1. SrMg2Rh [R3m], (11-20) surface, 6.9 Å film: HISS density of states N(E) averaged over approximately EF ± 0.2 eV 0.472 states/eV per atom
2. Mo2V3(11-20) [R-3m], 8.5 Å film: DFT-HSE06 density of states N(E) averaged over approximately EF ± 0.2 eV 0.786 states/eV per atom
3. Zn2Au2Ni(001) [C2/m], 5.3 Å film: DFT-r2SCAN density of states N(E) averaged over approximately EF ± 0.2 eV 0.382 states/eV per atom
4. Nb3W4Mo4, (100) film, about 14 Å thick (on the ordered crystal's own axes), with Ta for the outermost W: DFT-PBEsol density of states N(E) averaged over approximately EF ± 0.2 eV 0.765 states/eV per atom
5. D019 Ir3Mo: DFT (LDA) density of states N(E) averaged over approximately EF ± 0.2 eV 0.599 states/eV per atom
6. Pd3S [Cmcm], (100) surface, 3.7 Å film: DFT-PBEsol density of states N(E) averaged over approximately EF ± 0.2 eV 0.954 states/eV per atom
7. HfZr4Zn5 [P4/mmm], (110) surface, 4.6 Å film: DFT-r2SCAN density of states N(E) averaged over approximately EF ± 0.2 eV 0.755 states/eV per atom
8. Au6Pd5Cr(001) [Immm], 6.0 Å film: DFT-r2SCAN (remark: not the ground state) density of states N(E) averaged over approximately EF ± 0.2 eV 0.752 states/eV per atom, DOS spin polarization near EF 36.17 %, maximum atom-resolved spin moment 3.687 μB